DFT results

We ran HISS on the (11-20) surface of MgTiN2 (R-3m) (10.5 Å film) and found that its calculated band gap is 2.1 eV.

We ran SOGGA on B$_{2}$PSb (R3m) and found that its calculated gap between filled and empty levels is 0.176 eV.

When HfTaMn$_{2}$ (P4/mmm) is calculated with DFT (PBEsol), the lattice constant a is 3.065 Å, the lattice constant c is 6.159 Å, the density is 13.46 g/cm³, the mean distance to the nearest neighbour is 2.640 Å and the shortest distance between two atoms is 2.620 Å.

When a Ta-for-Bi substitution (TaBi) in rhombohedral bismuth selenide (on 1 of 14 sublattice sites) is calculated with DFT (r2SCAN) (remark: doubtful: the moment doesn't fit the electron count, so bands are partly filled on this k-mesh), the net spin moment of the cell is 1.5 μB and the largest spin moment on one atom is 0.795 μB.

We ran r2SCAN-L on Be substituting for Pd in PdSe2 (Pbca) (1 in 8) (remark: doubtful: it includes the strain energy of another functional's geometry) and found that its substitution energy is 0.4 eV.

When the (100) K$_{2}$NaTiOF$_{5}$ surface (I4mm) (11.7 Å thick) is calculated with HSE12s, the electron affinity is 2.0 eV.

We ran DFT (r2SCAN) on the (10$\bar{1}$0) CoPtF$_{6}$ surface (R$\bar{3}$) (5.8 Å thick) (remark: doubtful) and found that its net magnetic moment is 0.5 μB per atom.

When Y substituting for Sn in ZnSnSb2 (I-42d) (12.5% Y) is calculated with BEEF-vdW, the calculated gap between filled and empty levels is 0.000 eV.

We ran DFT (r2SCAN) on L12 MnNi$_{3}$ (Pm$\bar{3}$m) (remark: doubtful: the average over energy may be far from the value at the Fermi level itself, and can even change the other way) and found that its density of states within about 0.4 eV of the Fermi level is 0.633 states/eV per atom and its spin polarisation near the Fermi level is -27.89 %.

When Ti substituting for Sc in Sc2Mn2CSi2 (I4/mmm) (1 in 10) is calculated with DFT (r2SCAN), the lattice constant a is 3.788 Å, the lattice constant c is 13.46 Å, the mean distance from the doped site to its nearest neighbour is 2.136 Å and the change in volume per atom is -0.788 %.

We ran r2SCAN+D3(BJ)+SOC on the (11$\bar{2}$0) ZrPdAg surface (P6$_{3}$/mmc) (7.1 Å thick) (remark: doubtful) and found that its density of states within about 0.2 eV of the Fermi level is 0.946 states/eV per atom.

We ran WC on Sc$_{8}$Fe$_{3}$RuPd$_{4}$ (I4/mmm) (remark: doubtful) and found that its density of states within about 0.4 eV of the Fermi level is 0.492 states/eV per atom.